Crystal; Symmetry; Functional; Mixing energy relative to V2MoNi and V2WNi in the P4/mmm structure [meV atom⁻¹]
V4MoWNi2; Cmmm; PET-OMat-S (machine-learned potential); 0.460